DFT results

formula; space group; system; theory; result; experiment
chalcopyrite CdSiAs2; -; -; r2SCAN; "theoretical density 5.04 g/cm³; energy above the lowest-energy combination of other phases -48 meV per atom; E_coh 3.07 eV per atom"; density 5.12 g/cm³ (chalcopyrite, X-ray density, X-ray diffraction)
HgKI3; Pna2_1; -; r2SCAN+rVV10; "theoretical density 5.08 g/cm³; energy above the lowest-energy combination of other phases 1 meV per atom; E_coh 2.09 eV per atom"; -
Mn4KGeAs2; P4/mmm; -; r2SCAN; "theoretical density 4.71 g/cm³; energy above the lowest-energy combination of other phases 30 meV per atom; E_coh 3.36 eV per atom; DOS at E_F 0.36 per eV per atom"; -
CuAu3Ga3AlTe8; P-4; -; r2SCAN; "theoretical density 6.76 g/cm³; energy above the lowest-energy combination of other phases 30 meV per atom; E_coh 3.08 eV per atom"; -
Co4FeMn; P3m1; -; r2SCAN; "theoretical density 8.35 g/cm³; energy above the lowest-energy combination of other phases 14 meV per atom; E_coh 4.61 eV per atom; DOS at E_F 0.62 per eV per atom"; -
WSi2N4; P6_3/mmc; -; r2SCAN; "theoretical density 6.69 g/cm³; E_coh 6.29 eV per atom"; -
Ga3InMg4Sb4Se4; P3m1; -; r2SCAN+rVV10; "theoretical density 4.50 g/cm³; energy above the lowest-energy combination of other phases 62 meV per atom; E_coh 3.34 eV per atom"; -
SnMn2S4; Cmmm; -; r2SCAN; "theoretical density 4.21 g/cm³; energy above the lowest-energy combination of other phases 19 meV per atom; E_coh 3.91 eV per atom"; SnMn2S4 (tetragonal): density 4.15 g/cm³ (calculated from X-ray cell)
Pb2GeTeSe2; P3m1; -; r2SCAN+rVV10; "theoretical density 7.52 g/cm³; energy above the lowest-energy combination of other phases 41 meV per atom; E_coh 3.46 eV per atom"; -
Sc3SiSe2; Immm; -; PBEsol; "theoretical density 4.50 g/cm³; energy above the lowest-energy combination of other phases 28 meV per atom; DOS at E_F 0.32 per eV per atom"; -
fcc Ga; -; non-spin-polarized; r2SCAN; "theoretical density 6.47 g/cm³; E_coh 2.70 eV per atom; DOS at E_F 0.40 per eV per atom"; "Ga (Cmce): cohesive energy 2.82 eV per atom (heat of atomization); Ga (face-centred orthorhombic, Cmce): density 5.91 g/cm³ (293 K)"
alpha-ZrNI; Pmmn; -; rev-vdW-DF2; "theoretical density 5.29 g/cm³; energy above the lowest-energy combination of other phases -116 meV per atom"; density 5.31 g/cm³ (FeOCl type, X-ray density, X-ray powder diffraction)
Ca2Na2K5Te3; P-3m1; -; r2SCAN+rVV10; "theoretical density 2.01 g/cm³; energy above the lowest-energy combination of other phases 94 meV per atom; E_coh 2.42 eV per atom"; -
PbPdTi; F-43m; -; r2SCAN; "theoretical density 9.75 g/cm³; energy above the lowest-energy combination of other phases -11 meV per atom; E_coh 4.25 eV per atom"; -
GaAl5Te9; Cm; -; r2SCAN; "theoretical density 4.58 g/cm³; energy above the lowest-energy combination of other phases 17 meV per atom; E_coh 3.27 eV per atom"; -
Zr6N5; R-3m; -; r2SCAN; "theoretical density 7.06 g/cm³; energy above the lowest-energy combination of other phases 13 meV per atom; E_coh 7.06 eV per atom; DOS at E_F 0.47 per eV per atom"; -
AuSbTe; C2/m; -; r2SCAN+rVV10; "theoretical density 9.56 g/cm³; energy above the lowest-energy combination of other phases 21 meV per atom; E_coh 3.13 eV per atom; DOS at E_F 0.30 per eV per atom"; -
Ti9Si7; I-42m; -; PBEsol; "theoretical density 4.47 g/cm³; energy above the lowest-energy combination of other phases 72 meV per atom; DOS at E_F 0.46 per eV per atom"; -
Sc3TiN4; Cmmm; -; r2SCAN; "theoretical density 4.59 g/cm³; energy above the lowest-energy combination of other phases 3 meV per atom; E_coh 6.61 eV per atom; DOS at E_F 0.18 per eV per atom"; -
In4S3; P4_2/m; -; r2SCAN; "theoretical density 4.72 g/cm³; energy above the lowest-energy combination of other phases 60 meV per atom; E_coh 3.18 eV per atom"; -
BiLiO2; P2_1/c; -; r2SCAN+rVV10; "theoretical density 7.13 g/cm³; energy above the lowest-energy combination of other phases 6 meV per atom; E_coh 4.08 eV per atom"; -
Sc8Hf3TaN12; P63/mmc; -; r2SCAN; "theoretical density 7.62 g/cm³; energy above the lowest-energy combination of other phases 21 meV per atom; E_coh 6.96 eV per atom; DOS at E_F 0.14 per eV per atom"; -
IrBaLi; P-6m2; -; r2SCAN; "theoretical density 7.93 g/cm³; energy above the lowest-energy combination of other phases 300 meV per atom; E_coh 3.56 eV per atom; DOS at E_F 0.07 per eV per atom"; -
Ru2BaH6; P4_12_12; -; r2SCAN; "theoretical density 6.69 g/cm³; energy above the lowest-energy combination of other phases 29 meV per atom; E_coh 3.50 eV per atom"; -